Computed values

compound & space group & measured & method & result \\
\hline
Th₃Cd₂C & Cmmm, #65 & - & r²SCAN & mass density 10.11 g cm⁻³; decomposition energy (negative if stable) 15 meV/atom; crystal binding energy relative to isolated atoms 4.88 eV/atom; Fermi-level density of states 0.62 per eV per atom \\
In₅Bi₃ & I4/mcm, #140 & - & r²SCAN & hyperbolic bandwidth 0.00 eV; CIELAB chroma C*_ab 1; lightness index L* 93; CIE a* 0.00; yellowness (b*) 1; minimum plasma energy over polarizations 3.72 eV \\
Ca₄ReN₄ & P1̄, #2 & - & PBEsol & B_0 100 GPa \\
CaSnAs & P4/nmm, #129 & - & derived from Eliashberg theory (on r²SCAN's linear response, with PBEsol's spin-orbit correction) & clean-limit depairing current density 1.82 MA/cm² \\
AgGaSnS₄ & I4̄, #82 & - & r²SCAN & r2SCAN electronic dielectric constant 5.99 \\
calcium-ferrite-type CaGa₂O₄ & Pnma, #62 & CaGa2O4 (phase not stated): refractive index 1.751 (at 589 nm, least principal value) & HSE06, on the structure from r²SCAN, of the electrons alone, at long wavelengths & n (HSE06) 1.950; birefringence Δn calculated with HSE06 0.037 \\
Cu3Cr3Te8 & R-3m & - & r²SCAN & cell volume per atom 24.9 Å3/atom \\
lithium calcium orthosilicate (Li₂CaSiO₄) & I4̄2m, #121 & - & r²SCAN & lattice thermal conductivity along the a axis at 300 K from the Boltzmann transport equation with r2SCAN 8.87 W/m-K; κ_L along b at 300 K (r2SCAN, phonon BTE) 8.87 W/m-K; c-axis lattice thermal conductivity at 300 K from the Boltzmann transport equation with r2SCAN 5.86 W/m-K; phonon MFP at 50% of cumulative κ_L at 300 K from the Boltzmann transport equation with r2SCAN 21.4 nm; κ_L (avg., isotopically pure, 300 K, r2SCAN-BTE) 8.01 W/m-K; relative weight of four-phonon processes in the scattering of heat-conducting phonons at 300 K (r2SCAN Boltzmann transport) 12.0 % \\